Calculated properties

Q: What does DFT-r2SCAN give for O interstitial at the c-screw threading dislocation of GaN in No. 186 ([0001] Burgers vector, [0001] line, energetically preferred core among those found, defect–defect distance along the line 10.4 Å)?
A: The nearest-neighbor distance of O in bulk, q = 0 is 1.46 Å, the Lowdin charge of O, bulk defect in charge state 0 is -0.46 e and the relaxation volume Ω_rel in the bulk for charge state 0 is 10.5 Å^3.

Q: What does DFT-r2SCAN give for interstitial oxygen at the 90° Shockley partial with an arsenic core in BAs in No. 216 (Burgers vector 1/6⟨112⟩, line along ⟨110⟩, glide plane (111), core structure: glide set, with the double-period reconstruction, one defect per 13.5 Å of line)?
A: The shortest interatomic distance to O at the core in charge state -2 is 1.41 Å, the Löwdin charge on O at the dislocation core in charge state -2 is -0.60 e, the separation between the most favourable binding site and the centre of the dislocation core in charge state -2 is 2.3 Å and the Voronoi excess volume, before segregation, of its most favourable core site at charge -2 is 6.2 %.

Task: estimate the DFT-r2SCAN result for O on P's site at the In core of the 90° Shockley partial in InP in F-43m (Burgers vector 1/6⟨112⟩, line along ⟨110⟩, glide plane (111), core structure: glide set, with the double-period reconstruction, one defect per 16.7 Å of line).
Answer: shortest interatomic distance to O at the core in charge state +1 2.25 Å, Löwdin charge on O at the dislocation core in charge state +1 -0.72 e, separation between the most favourable binding site and the centre of the dislocation core in charge state +1 5.3 Å and Voronoi excess volume, before segregation, of its most favourable core site at charge +1 -1.9 %

Task: estimate the DFT-r2SCAN result for O replacing As at a full screw dislocation in GaAs in No. 216 (Burgers vector 1/2⟨110⟩, line along ⟨110⟩, core structure: glide set, reconstructed with a double period, one defect per 16.0 Å of line).
Answer: nearest-neighbor distance of O in bulk, q = +1 2.01 Å and Lowdin charge of O, bulk defect in charge state +1 -0.67 e